{"formula": "Mg3N2 (trimagnesium dinitride)", "sg": "R-3c, #167", "xc": "r2SCAN", "magnetic moment [μB/atom]": 0.0}
{"formula": "Nb4Mn6CoSi", "sg": "P-3m1, #164", "xc": "r2SCAN", "atomic volume [Å3/atom]": 14}